formula, case, method, remark, mean d(S-Hf) of the bonds to the surface [angstrom], mean net Bader charge of the largest adsorbed fragment per molecule [e], "μ_cell(inhibited) − μ_cell(uninhibited), positive for the positive end outward [e Å]"
amorphous HfO2 with 6.7 OH per nm², "inhibitor layer of butanethiol (bound by BuSH + OH* → C4H9S* + H2O), 1.19 nm² cell, 0.8 molecules per nm²", r2SCAN+rVV10, one patch of a glass that a learned potential made, 2.56, -0.64, -0.19